DFT results

| formula | space group | case | method | atomic volume [Å³/atom] |
|---|---|---|---|---|
| Sn3Si6C | Imm2, orthorhombic | (001) in-plane biaxial strain of +0.5% | DFT-PBEsol | 21.7 |
| Fe2YGe2 | I4/mmm, tetragonal | (001) in-plane biaxial strain of +1.5% | MACE-MPA-0 (machine-learned potential) | 16.0 |
| ZnPdLa2Sb2O2 | P-4m2, tetragonal | - | DFT-PBEsol | 20.5 |
| InNbF3 | Pm-3m, cubic | - | r2SCAN-L | 15.9 |